Within HSE06, Ta2MoN3 (space group P-6m2) is found to have a density of states within about 0.2 eV of the Fermi level of 0.317 states/eV per atom.
Within PET-OMat-S (machine-learned potential), Cu substituting for Si in NiSi2 (space group Fm-3m) (1 in 32) is found to have a substitution energy of -0.45 eV.
the calcium magnesium mercury oxide CaMg2Hg3O6 (space group C2/m) was studied in GGA-PBEsol, where its mean distance from Mg to its 6 nearest neighbours equals 2.126 Å and its mean distance from Ca to its 6 nearest neighbours equals 2.325 Å.
Within GGA-PBEsol, a neutral Al-on-Ir antisite in LaIr2Al3 (space group Cmcm) (24-atom cell) is found to have a density of states within about 0.4 eV of the Fermi level of 0.462 states/eV per atom.
The (110) surface of Ga2SiSe (space group I-42d) (10.0 Å film) was studied in HISS, where its electron affinity equals 4.09 eV.
The (001) surface of Sc2InN (space group Cmcm) (9.0 Å film) was studied in PET-OMAD-S (machine-learned potential), where its surface energy equals 1.07 J/m².
Within optPBE-vdW, a neutral O interstitial in rubidium copper chloride RbCuCl3 (space group I4/mmm) (relative to the pure elements, supercell of 30 atoms) (remark: doubtful: it includes the strain energy of another functional's geometry) is found to have a formation energy of 0.72 eV.
The (010) face of LaSbP2 (space group Cm) (thickness t = 15.9 Å) was studied in HSE06 (remark: doubtful: the cells may differ in a second way, such as a distortion that only some of them made, so their differences needn't come from the stated change), where its calculated smallest direct gap equals 0.375 eV.
Al replacing In in hexagonal GaInO3 (space group P63/mmc) (1 in every 8 substituted) was studied in r²SCAN, where its lattice constant a equals 3.293 Å, its lattice constant c equals 11.97 Å, its mean distance from the doped site to its 6 nearest neighbours equals 1.988 Å and its change in volume per atom equals -2.274 %.
Li substituting for Ti in ZrTiSe4 (space group P2/m) (1 in 4) was studied in r²SCAN, where its density of states within about 0.4 eV of the Fermi level equals 0.417 states/eV per atom.
AgGaTeSe (space group I212121) was studied in GGA-PBEsol, where its volume equals 27.0 Å³ per atom.
Within r²SCAN+SOC, Zn replacing Ag (site 3 of 6) in Ag2Cu intermetallic (space group P3m1) (1 in every 24 substituted) is found to have a substitution energy of -0.15 eV.
Within r²SCAN+SOC, the tin mercury selenide Sn5HgSe6 (space group C2/m) is found to have a density of states within about 0.4 eV of the Fermi level of 0.269 states/eV per atom.
Within GGA-PBEsol, Mg9In2Sn (space group P4/mmm) is found to have a density of states within about 0.4 eV of the Fermi level of 0.388 states/eV per atom.
Within r²SCAN, La5Si2O12 (space group C2/m) is found to have a formation energy of -3.31 eV per atom.
The (100) face of Ni2MnGa intermetallic (space group I4/mmm) (thickness t = 3.7 Å) was studied in GGA-PBEsol, where its work function equals 4.37 eV.
Within rVV10, an ultrathin sheet of indium gallium selenide InGaSe3 (space group C2/m) (1 layer thick) is found to have a calculated band gap of 0.96 eV.
pyrite-type SnO2 (space group Pa-3) was studied in r²SCAN+rVV10, where its calculated widest gap near the Fermi level equals 1.653 eV and its calculated gap between filled and empty levels equals 1.653 eV. In experiments on SnO2 (rutile, P42/mnm), the band gap is 3.7 eV.
Ti4MnCu intermetallic (space group P4/mmm) was studied in HSE06, where its density of states within about 0.4 eV of the Fermi level equals 0.721 states/eV per atom.
Cs3RbCd2Pb2 intermetallic (space group Pm) was studied in GGA-PBEsol, where its volume equals 44.5 Å³ per atom.
Within HSE06, Cd2Cu4SiGeSe4Te4 (space group P1) is found to have a volume of 25.7 Å³ per atom.
The (001) surface of VRh (space group P2/m) (19.5 Å film) was studied in r²SCAN, where its work function equals 4.77 eV.
Within GGA-PBEsol, NaZnAsO4 (space group I-4) is found to have a volume of 14.4 Å³ per atom.
Within r²SCAN, the (010) face of tin selenide Sn5Se4 (space group P21/c) (thickness t = 11.4 Å) is found to have a calculated smallest direct gap of 0.321 eV.